First-principles data

With DFT-LDA, we obtain for the In₂AlPSb₂(11-20) surface in P3m1 (8.7-Å-thick slab) (remark: doubtful: it includes the strain energy of another functional's geometry) a surface energy per unit area of 0.4 J m-2.
With RPBE, we obtain for the CuAgBr₂(11-20) surface in R3m (8.1-Å-thick slab) (remark: doubtful: it includes the strain energy of another functional's geometry) a surface energy per unit area of 0.0 J m-2.
Calculations on the (11-20) surface of MoP in P-6m2 (6.4 Å film) with DFT (PBEsol) yield a surface energy per unit area of 2.6 J m-2.
With RPBE+D3, we obtain for the hexagonal lithium antimonide(0001) surface (8.3-Å-thick slab) a surface energy per unit area of 0.6 J m-2.
With PBE+D3(BJ), we obtain for the K₄OI₂(100) surface in I4/mmm (8.0-Å-thick slab) (remark: doubtful: it includes the strain energy of another functional's geometry) a surface energy per unit area of 0.3 J m-2.
With DFT (PBEsol), we obtain for the L11 PtCo(11-20) surface in R-3m (8.1-Å-thick slab) (remark: doubtful: it includes the strain energy of another functional's geometry) a surface energy per unit area of 2.4 J m-2.
Calculations on the (0001) surface of TaGe2 in P6222 (9.0 Å film) with PET-OMat-S (machine-learned potential) yield a surface energy per unit area of 1.5 J m-2.
With DFT-LDA, we obtain for the diniobium carbide(11-20) surface in P-3m1 (6.3-Å-thick slab) (remark: doubtful: it includes the strain energy of another functional's geometry) a surface energy per unit area of 3.6 J m-2.
With DFT-LDA, we obtain for the Al₂PAs(11-20) surface in R3m (4.0-Å-thick slab) (remark: doubtful: it includes the strain energy of another functional's geometry) a surface energy per unit area of 0.8 J m-2.
Calculations on the (11-20) surface of WP in P-6m2 (4.8 Å film) with DFT (PBEsol) yield a surface energy per unit area of 2.4 J m-2.
With r2SCAN meta-GGA, we obtain for the LaCuSbO(100) surface in P4/nmm (8.2-Å-thick slab) (remark: doubtful: it includes the strain energy of another functional's geometry) a surface energy per unit area of 0.7 J m-2.
With DFT (PBE), we obtain for the wurtzite aluminum phosphide(10-10) surface in P6₃mc (13.4-Å-thick slab) (remark: doubtful: it includes the strain energy of another functional's geometry) a surface energy per unit area of 0.8 J m-2.
Calculations on the face-centered cubic cobalt(001) surface (15.8-Å-thick slab) with EAM (force field) yield a surface energy per unit area of 2.5 J m-2. As measured, Co (Fm-3m) has a mean surface energy of 2.282 J/m² (high temperature, near melting point).
With PBE+D4, we obtain for the (11-20) surface of GaAl3N4 in P3m1 (4.7 Å film) (remark: doubtful: it includes the strain energy of another functional's geometry) a surface energy per unit area of 2.6 J m-2.
Calculations on the B2 cobalt aluminide(110) surface in Pm-3m (12.0-Å-thick slab) with SevenNet-0 (machine-learned potential) yield a surface energy per unit area of 2.0 J m-2.
Calculations on the orthorhombic nickel germanide(001) surface (11.5-Å-thick slab) with BLYP (remark: doubtful: it includes the strain energy of another functional's geometry) yield a surface energy per unit area of 1.0 J m-2.
Calculations on the Sr₂OS(11-20) surface in R-3m (5.9-Å-thick slab) with PET-MAD-S 1.6+D3(BJ) (machine-learned potential) yield a surface energy per unit area of 1.1 J m-2.
Calculations on the (101) surface of Y2BiO2 in I4/mmm (11.1 Å film) with DFT (PBEsol) yield a surface energy per unit area of 1.0 J m-2.
Calculations on the ilmenite-type nickel titanate(0001) surface (13.8-Å-thick slab) with DFT (PBE) yield a surface energy per unit area of 1.4 J m-2.
Calculations on the TiGeSi(110) surface in F222 (6.3-Å-thick slab) with r2SCAN meta-GGA (remark: doubtful: it includes the strain energy of another functional's geometry) yield a surface energy per unit area of 1.6 J m-2.
Calculations on the δ-tungsten mononitride(11-20) surface in P-6m2 (10.0-Å-thick slab) with PET-OMat-S (machine-learned potential) yield a surface energy per unit area of 1.7 J m-2.
With r2SCAN meta-GGA, we obtain for the AlBN₂(010) surface in Pmc2₁ (10.1-Å-thick slab) a surface energy per unit area of 3.0 J m-2.
Calculations on the (010) surface of TiIrSi2 in P21/m (8.0 Å film) with DFT (PBE) (remark: doubtful: it includes the strain energy of another functional's geometry) yield a surface energy per unit area of 1.3 J m-2.
Calculations on the β-gallium nitride(110) surface (8.0-Å-thick slab) with DFT (PBEsol) yield a surface energy per unit area of 1.9 J m-2.
With RPBE, we obtain for the Ir₂Al₉(001) surface in P2₁/c (13.1-Å-thick slab) (remark: doubtful: it includes the strain energy of another functional's geometry) a surface energy per unit area of 1.6 J m-2.
With DFT (PBE), we obtain for the ScInGaN₃(11-20) surface in P3m1 (9.5-Å-thick slab) (remark: doubtful: it includes the strain energy of another functional's geometry) a surface energy per unit area of 1.7 J m-2.
Calculations on the K2PtCl6-type rubidium hexachlorotitanate(111) surface (17.1-Å-thick slab) with DFT-LDA (remark: doubtful: it includes the strain energy of another functional's geometry) yield a surface energy per unit area of 0.2 J m-2.
With DFT (PBEsol), we obtain for the SrCuNiAs₂(100) surface in I-4m2 (6.2-Å-thick slab) a surface energy per unit area of 1.0 J m-2.
With r2SCAN meta-GGA, we obtain for the hexagonal close-packed nickel(10-10) surface (12.9-Å-thick slab) (remark: doubtful: it includes the strain energy of another functional's geometry) a surface energy per unit area of 2.1 J m-2. Measurements on Ni (Fm-3m) find a mean surface energy of 2.28 J/m² (crystal-vapor).
With PW91, we obtain for the (001) surface of Ta2NbC3 in I4/mmm (20.0 Å film) (remark: doubtful: it includes the strain energy of another functional's geometry) a surface energy per unit area of 1.3 J m-2.
Calculations on the In₂GaAs₃(100) surface in Imm2 (8.4-Å-thick slab) with DFT (PBEsol) yield a surface energy per unit area of 0.6 J m-2.
Calculations on the (100) surface of Ga2AlP3 in Imm2 (3.9 Å film) with PET-OMat-S (machine-learned potential) yield a surface energy per unit area of 0.6 J m-2.